Computed values

We ran MS-B86bl on GaSn2Sb [I-42d] and found that its density of states within about 0.2 eV of the Fermi level is 0.045 states/eV per atom.
When Sn4InTl3Ti4 [Cm] is calculated with DFT (r2SCAN), the mean distance from In to its 12 nearest neighbours is 3.200 Å and the mean distance from Tl to its 12 nearest neighbours is 3.204 Å.
When SrGeP2 [I-42d] is calculated with DFT (r2SCAN), the lattice constant a is 6.961 Å and the lattice constant c is 8.028 Å.
We ran hybrid DFT (HSE06) on Zr_In in rock-salt indium arsenide (1 in 16) and found that its density of states within about 0.4 eV of the Fermi level is 0.409 states/eV per atom.
When a neutral Cu vacancy in RbK4CuO2Se [P4/mmm] (36-atom cell) is calculated with LDA+U, the net spin moment of the cell is 1 μB and the largest spin moment on one atom is 0.382 μB.
We ran MACE-MPA-0 (machine-learned potential) on TiFe2Al5 [I4/mmm] (remark: doubtful: it relaxed to a cell whose proportions differ from the given one's by over 8%) and found that its formation energy is -0.4 eV per atom.
We ran DFT (LDA) on neutral P_i in Al2GaInP4 [I-4] (32-atom cell, from the pure elements) (remark: doubtful: it includes the strain energy of another functional's geometry) and found that its formation energy is 2.9 eV.
When GaZr2Y [Cmcm] is calculated with hybrid DFT (HSE06), the calculated band gap is 0.0 eV.
We ran DFT (r2SCAN) on neutral N_i in ZrSc6S8 [Fm-3m] (30-atom cell) and found that its density of states within about 0.4 eV of the Fermi level is 0.420 states/eV per atom.
When Ta_Nb in Sn5Nb [Pmma] (1 in 4) is calculated with DFT (r2SCAN), the substitution energy is 0.5 eV.
When a neutral P interstitial in Ca3BPO3 [P63/mmc] (48-atom cell) is calculated with SOGGA, the net spin moment of the cell is 1 μB and the largest spin moment on one atom is 0.152 μB.
When the (10-11) surface of TaNiSi [R-3m] (9.9 Å film) is calculated with HSEsol, the work function is 4.8 eV.
We ran r2SCAN+D3(BJ) on an ultrathin sheet of SnTiSSe3 [Pm] (1 layer) and found that its density of states within about 0.2 eV of the Fermi level is 0.179 states/eV per atom.
When the KRbS (100) surface [Pnma] (12.2 Å film) is calculated with hybrid DFT (HSE06), the electron affinity is 0.7 eV.
We ran DFT-PBEsol on Be2GeSiAs3P [P1] and found that its hole mass (harmonic mean over directions) is 0.214 m_e, its shear modulus (Hill average) is 57.93 GPa, its Young's modulus (Hill average) is 140.8 GPa, its highest zone-centre vibration of the computed cell is 583.7 cm⁻¹, its energy of mixing from Be2GeSiP4 and Be2GeSiAs4 in the I-4 structure is 3.141 meV/atom and its Poisson's ratio (Hill average) is 0.216.
We ran PBEsol+DMFT on Al_Fe in ZnAuFe [P4/nmm] (1 in 8) and found that its largest lasting moment of a d shell in the paramagnet is 1.976 μB and its largest instantaneous moment of a d shell is 2.404 μB.
We ran DFT (r2SCAN) on the (111) surface of Ni6Zn2N [Fm-3m] (4.2 Å film) and found that its density of states within about 0.2 eV of the Fermi level is 0.889 states/eV per atom.
When Cu3ZnMg2Sr2Si4 [Cm] is calculated with hybrid DFT (HSE06), the volume is 19 Å³ per atom.
We ran DFT-PBEsol on Zn_Ag in NbAg3S4 [P-43m] (1 in 12) and found that its substitution energy is 0.1 eV.
We ran DFT (r2SCAN) on W_Zn (4-fold site) in Mo3Zn2O8 [P6_3mc] (1 in 4) (remark: doubtful: a label or description may not fit the structure that was computed) and found that its substitution energy is 2.4 eV.
When Ag6SbAsO8 [P23] is calculated with LAK, the density of states within about 0.4 eV of the Fermi level is 0.302 states/eV per atom.
When the Ni9Pt2Mn (0001) surface [P-3m1] (6.2 Å film) is calculated with DFT (r2SCAN), the work function is 4.9 eV.
We ran DFT (LDA) on the CrGeO4 (100) surface [I4_1md] (9.3 Å film) (remark: doubtful: it includes the strain energy of another functional's geometry) and found that its surface energy is 1.3 J/m².
When PtIr8 [C2/m] is calculated with SOGGA, the density of states within about 0.4 eV of the Fermi level is 1.013 states/eV per atom.
We ran DFT-PBEsol on Hg_Cu in Cu2MgGeTe4 [I-42m] (1 in 10) (remark: doubtful) and found that its substitution energy is 0.2 eV.
When neutral Ta_Ga in GaPt6Ta [P4/mmm] (32-atom cell, from the pure elements) is calculated with hybrid DFT (HSE06) (remark: doubtful: it includes the strain energy of another functional's geometry), the formation energy is 0.2 eV.
We ran DFT (r2SCAN) on neutral Cu_i in In2ZnGeO6 [R3] (40-atom cell, from the pure elements) and found that its formation energy is 4.0 eV.
When Nb_Ta (site 2 of 2) in TaTi2HfN4 [P3m1] (25% Nb) is calculated with DFT (r2SCAN), the lattice constant a is 2.996 Å, the lattice constant c is 21.24 Å, the mean distance from the doped site to its 6 nearest neighbours is 2.194 Å and the change in volume per atom is 0.043 %.
We ran MACE-MPA-0 (machine-learned potential) on Ca4Ag2ZnGa [R-3m] and found that its elastic constant C44 is 16.55 GPa, its Poisson's ratio (Hill average) is 0.258, its longitudinal speed of sound in a polycrystal is 3.721 km/s, its transverse speed of sound in a polycrystal is 2.124 km/s and its elastic Debye temperature is 238.8 K.
We ran hybrid DFT (HSE06) on the Cu3ScY2 (110) surface [P4/mmm] (9.5 Å film) (remark: doubtful: it includes the strain energy of another functional's geometry) and found that its surface energy is 1.2 J/m².
We ran hybrid DFT (HSE06) on Ag2HgGeTe4 [I-4] and found that its calculated widest gap near the Fermi level is 0.520 eV and its calculated gap between filled and empty levels is 0.520 eV.
We ran rMS-RPBEl on the RuLa5Se4 (100) surface [I4/m] (9.5 Å film) (remark: doubtful: it includes the strain energy of another functional's geometry) and found that its surface energy is 0.7 J/m².